Q: What does phonons at Γ and the response to a field (r²SCAN+rVV10) give for YTlO$_{2}$ [R$\bar{3}$m] (temperature: 300, carriers: electrons, doping: 19)?
A: The effective polar optical phonon energy is 31 meV.

Q: What does Boltzmann equation in PET-MAD, on a structure that the potential relaxed and DFT didn't give for WAl$_{2}$MgN$_{4}$ [P6$_{3}$/mmc] (temperature: 300)?
A: The average κ$_{L}$ at room temperature (MLIP, BTE) is 55.63 W/m·K, the largest principal value of the lattice thermal conductivity tensor at room temperature (machine learning interatomic potential, phonon BTE) is 71.16 W/m·K, the smallest eigenvalue of κ$_{lat}$ (ML potential, phonon BTE, T = 300 K) is 24.57 W/m·K, the ratio of maximum to minimum directional lattice thermal conductivity at room temperature from the Boltzmann transport equation with a machine learning interatomic potential is 2.90, the isotropic average of κ$_{l}$ at room temperature in the absence of isotopic disorder (MLFF-based Boltzmann transport calculation) is 59.17 W/m·K and the average phonon broadening relative to mode frequency at room temperature from the BTE with a machine-learning force field is 0.66 %.

Task: estimate the HSE result for HgP$_{2}$ [Pna2$_{1}$].
Answer: theoretical minimum direct band gap 2.05 eV

Q: What does HSE give for BaRb$_{5}$CsSi$_{8}$O$_{20}$ [P1]?
A: The theoretical band-gap energy is 5.92 eV.

Task: estimate the r²SCAN result for IrW$_{2}$N [P$\bar{6}$m2].
Answer: bulk modulus B$_{0}$ 380 GPa

Task: estimate the HSE result for SnB$_{2}$O$_{5}$ [P2$_{1}$/c].
Answer: magnetization M 0.00 Bohr magnetons per atom

Task: estimate the GGA-PBEsol result for Ta$_{3}$TiN$_{4}$ [P$\bar{6}$m2].
Answer: ρ$_{calc}$ 12.95 g/cm^3, formation energy ΔE$_{cp}$ relative to the most competing phases 102 meV atom⁻¹ and DOS(E$_{F}$) 0.48 per eV per atom

Q: What does r²SCAN+rVV10 give for GaInPtCa$_{2}$As$_{3}$ [P$\bar{3}$m1]?
A: The theoretical band-gap energy is 0.00 eV.

Q: What does r²SCAN give for the (01-12) surface of Sc2WB6 [R-3m]?
A: The work function is 3.95 eV.

Q: What does r²SCAN give for Ti$_{2}$KF$_{6}$ [Fm$\bar{3}$m]?
A: The maximum on-site magnetic moment is 1.06 μ_B, the volume magnetization μ$_{0M}$ is 0.26 T, the spin polarization ratio at the Fermi energy (absolute value) is 100 % and the energetic preference for ferromagnetism over the lowest-lying alternative ordering is 27 meV per magnetic atom.

Q: What does r²SCAN give for Ru$_{4}$BaB$_{4}$ [P4$_{2}$/n]?
A: The magnetization M is 0.00 Bohr magnetons per atom.

Task: estimate the r²SCAN result for Cu$_{2}$Y$_{16}$P$_{8}$S$_{7}$ [P$\bar{3}$m1].
Answer: magnetization M 0.00 Bohr magnetons per atom

Task: estimate the r²SCAN+rVV10 result for Lu3As2Se [I4/mmm].
Answer: heat of formation -1.81 eV/atom

Task: estimate the an independent-particle absorption spectrum (r²SCAN, shifted to G0W0's gap) result for gallium(II) oxide (GaO) [Pbca] (gap: G0W0, wavelength: 589, thickness: 500).
Answer: theoretical blueshift of the optical absorption onset from the electronic band gap 0.02 eV, refractive index at 589 nm 1.98 and birefringence value (Δn) at λ = 589 nm 0.140

Q: What does r²SCAN+rVV10, from the Fermi surface give for Ga$_{2}$Er$_{11}$Si$_{10}$ [Immm]?
A: The average plasma frequency is 3.31 eV.

Q: What does r²SCAN give for the (114) Mg$_{2}$SrSi$_{2}$ surface [I4/mmm]?
A: The surface energy per unit area is 0.82 J m⁻².